Calculated properties

1. organosilicate glass (SiCOH) with CH3/Si = 2/3 (Si27C18O45H54 model), reaction Si-O + NH3 → Si-NH2 + H-O of one molecule with one Si-O bond, at one 1.63 Å bond picked for a low transition state, with the attacked Si bonded to 4 O, and the leaving O to 2 Si at an angle of 126° to the bond: rev-vdW-DF2 on r²SCAN+rVV10 geometries (remark: not checked against measurements; the glass is a bond-switching model) pre-reactive complex energy relative to the separated reactants (free molecule and empty glass) -0.38 eV
2. a-SiCN:H (39 at.% H, Si36N22C28H54), reaction Si-H + NH3 → Si-NH2 + H2 of one molecule with one Si-H bond, at one 1.49 Å bond picked as typical, with the attacked Si bonded to 2 H and 2 C, and the leaving H to 1 Si: PBE0-D3(BJ) on r²SCAN+rVV10 geometries (remark: not checked against measurements; the glass is a bond-switching model; includes a lasting rearrangement of the glass) pre-reactive complex energy relative to the separated reactants (free molecule and empty glass) -0.25 eV